{"formula": "BiGa3(BO3)4", "sg": "R32", "xc": "r²SCAN", "remark": "signs depend on the cell's orientation", "ions' part of the Pockels coefficient (r11) [pm/V]": -0.36, "ions' part of the Pockels coefficient (r41) [pm/V]": 0.14}